Formula & Space group & System & Method & Lowest optical phonon at the zone centre (negative if imaginary) [cm⁻¹] \\
\hline
rock-salt zirconium nitride & - & +4.5% shear strain between [001] and [110] & HSE06 & 503.6 \\
TaVN2 & Pmm2 & - & MACE-MPA-0 (machine-learned potential) & 136.5 \\
Al7Ag & Pmmm & - & EAM (force field) & 56.88 \\
Hg2AsI2 & P-1 & - & r2SCAN+D3(BJ) & 26.64 \\